Computed values

[transition-state theory on RPBE//r2SCAN+rVV10] (110) surface of silicon with every outermost atom terminated by a single hydrogen atom, etch step (*Si)(*SiH)2SiI + I2(g) → (*Si)(*SiH)SiI2 + *SiHI (I2 breaking the Si-Si chain bond), A_cell = 1.25 nm² (remark: r2SCAN+rVV10 missed its lab check on barriers; a lower path may exist): log10 of the reaction rate per free site in s⁻¹ from the gas phase at 1 Torr and 25 °C = -49.3, log10 of the reaction rate per free site in s⁻¹ from the gas phase at 1 Torr and 250 °C = -27.6, log10 of the reaction rate per free site in s⁻¹ from the gas phase at 1 Torr and 600 °C = -16.0
[DFT (PBEsol)] wurtzite Al0.67Sc0.33N alloyed with Zn at 8.33% of the metal sites and O at 8.33% of the non-metal sites, stress-free, single Al28Sc16Zn4N44O4 special quasirandom structure, collective polarization reversal through the hexagonal-BN-like intermediate (remark: the same calculation in r2SCAN+rVV10 missed its lab check; real films switch at far lower fields): E_c (intrinsic, max. path slope, forward) = 9.0 MV/cm, backward intrinsic coercive field (maximum-slope estimate from the switching path) = 8.0 MV/cm
[B3LYP-D4/C-PCM] the fourth transition state in the aqueous cleavage of the Ti-N bond of Ti(NH2)3-NHTi(NH2)3 (a cluster model of a nitrogen-rich nitride of Ti) by H2O2 (keeping its O-O bond), 3 further explicit waters, etchant at 1 mol/L, a path on which the metal first binds the new group; at this point: Ti-N breaks: length of the Ti–N bond to the leaving group = 3.451 angstrom, imaginary-mode frequency ν_i (magnitude) = 34 cm⁻¹
[r2SCAN meta-GGA] Ge diffusion in the fcc Rh matrix, away from grain boundaries (remark: this method missed its lab check): substitutional germanium energy relative to the most stable germanium state there = 0.00 eV, substitutional germanium–rhodium vacancy pair energy relative to the most stable germanium state there = 1.60 eV
[TASK on r2SCAN geometries] heavily tin-doped GaN (P63mc, 2.78% of the nitrogen replaced, 1.2×10²¹ dopant atoms/cm³), periodically repeated neutral dopants, lattice constants fixed at the undoped r2SCAN values, no SOC (remark: not checked against measurements): fraction of the conduction band edge state on tin = 0.8 %, minority-spin CBM minus majority-spin CBM = 0.015 eV
[HSE06 on r2SCAN geometries] amorphous In-Ga mixed oxide with a molar In-to-Ga ratio of 1:5, Ga atom (bonded to 5 O at 1.83 to 2.12 Å), pristine structure from quench run 3 (remark: such values missed their lab check; a learned potential made the glass): ⁷¹Ga NMR quadrupolar coupling parameter C_Q = -24.5 MHz
[r2SCAN+rVV10] hydroxylated anatase TiO2(001), with 4.7 terminal OH per nm², surface Ti atom (bonded to 6 O; 1.5 Å below the adsorbate-free surface's top heavy atom) beside intact adsorbed MoF6, coverage 0.78 per nm² (remark: the real surface's full reconstruction is left out; at best metastable, as a reacted form is lower): shortest Ti–O bond length = 1.82 angstrom, longest Ti–O bond = 2.12 angstrom
[HSE06 hybrid DFT] AlN, C_{N}-B_{Al}, charge 0, spin 1/2, about C1 symmetry, nucleus: N with 4 Al at 1.89 to 1.91 Å, 3.03 Å from the atom with the most spin: a_iso(¹⁴N) = 6.91 MHz, nitrogen-14 anisotropic hyperfine parameter (A∥ − a)/2 = 2.77 MHz, ¹⁴N NQCC = 0.36 MHz, η_EFG = 0.22, net spin within the atom's Voronoi cell = 0.050 electrons, s-orbital spin population in the atom's PAW sphere = 0.003 electrons
[RPBE//r2SCAN+rVV10] bare W(110) following iodine adsorption, 4.7 × 10¹⁴ cm⁻² I added, removal of one surface atom as W(g), 0.85 nm² slab cell (remark: not checked against measurements; an upper bound): minimum removal energy over the sites sampled, any ligands coming from the surface = 9.00 eV
[rev-vdW-DF2] O absorbed interstitially just beneath the CoAl(110) surface with Al/Co termination, least strongly bound atom of the O adlayer (4.4 nm⁻², 3 per cell), lowest-energy site at a depth of up to 2.15 Å, other adatoms remaining on the surface (remark: this method missed its lab check on pure metals): energy difference ΔE with respect to O at the surface adsorption site = 1.64 eV
[rev-vdW-DF2] SiH2Cl adsorbed on Ni-terminated δ-Ni2Si(100) (axes b < a < c) precovered with 22.9 Ni per nm², slab cell with a surface area of 1.05 nm² (remark: this method missed its lab check on clean surfaces): formation energy referenced to gas-phase SiH4, HCl and H2 = -3.20 eV, weakening of adsorption relative to the clean surface (positive if weaker) = -0.50 eV
[r2SCAN with half a core hole] amorphous mixed oxide of indium, gallium and zinc in the atomic proportions 2:1:1, O atom (of a hydroxyl; neighbours Ga at 1.89 Å (which has 4 O), Zn at 2.17 Å (5 O), In at 2.19 Å (5 O); H at 1.012 Å; 1.01 Å from the defect) at interstitial H (charge +1; as a hydroxyl; nearest metals Ga at 2.5 Å, In at 2.6 Å, In at 2.6 Å, Zn at 2.8 Å and In at 2.9 Å), 1 eV smearing, energy calibration from the experimental ZnO peak position (remark: not checked against measurements; a learned potential made the glass): O K-edge σ_abs at peak 1 of 2 = 1.35 Mb, σ_abs at O K-edge peak 2 of 2 = 0.52 Mb